Compound; Space group; System; Functional; Remark; Result
monoclinic HfO₂(001)/amorphous SiO₂ stack; -; "O atom (bonded to 2 Si at 1.61 Å with an angle of 158°; 2.6 Å from the defect's centre; 2.7 Å into the amorphous SiO2 from the interface) at interstitial H (charge -1; 3.1 Å into the amorphous SiO2 from the interface) in a stack"; HSE06 ΔSCF; "atoms' shifts narrowly missed their lab check; one small model of the interface; includes this model's interface dipole"; O 1s XPS chemical shift from the mean line inside the monoclinic HfO₂ layer of the defect-free stack 1.39 eV
rutile titania; P4₂/mnm; Rh_Ti center, charge -1, atom: O with 2 Ti at 1.92 Å and 1 Rh at 2.00 Å, 2.0 Å from the defect; r2SCAN ΔSCF; such values missed their lab check; "O 1s core-level shift relative to the perfect crystal 0.20 eV; O 1s BE shift due to initial-state effects, relative to the perfect lattice 0.29 eV; final-state term of the O 1s CLS (referenced to the defect-free bulk) -0.09 eV"